Simulation summary

[rev-vdW-DF2//r2SCAN+rVV10] bare Ir(111), reaction WCl4* → WCl3* + Cl* (further dissociation; following WCl5 → WCl4* + Cl*; the grafted W is bonded to four Ir of the surface), 1.02 nm² cell (remark: not checked against measurements): reaction energy = -0.09 eV, reaction energy to the product, at the best site found = -0.14 eV
[HSE06-D3(BJ)//r2SCAN+rVV10] Si0.5Ge0.5(100)-(2×1), with one H on each dimer atom, etch step F2(g) → F (on a further Si) + F (on the site's own Ge), with the surface's Si-Ge and Ge-Si parted, and Si-Ge formed (the first reaction of F2 near the Ge-Ge back bond of (*Ge)(*Si)(*SiH)GeH), at a site with one Ge that starts bonded to H at 1.54, Si at 2.40, Si at 2.46 and Ge at 2.44 Å, 1.22 nm² cell (remark: not checked against measurements; one random arrangement of the alloy): reaction energy ΔEr (product relative to isolated reactants) = -5.57 eV
[r2SCAN+rVV10//rev-vdW-DF2] reaction Cu(Me-amd)* → Cu(CH3NC(CH2)NCH3)* + H* on Al/Cu-terminated θ-CuAl2(101), Me-amd: N,N'-dimethylacetamidinate (remark: this method puts whole depositions too far uphill): reaction energy for separately adsorbed reactants and products = 0.71 eV
[rev-vdW-DF2] H2* → 2 H* on aluminum/nickel-terminated NiAl(110) precovered with 7.5 iodine atoms per square nanometre, in-plane cell area 0.94 nm² (remark: not checked against measurements): reaction energy for separately adsorbed reactants and products = 0.05 eV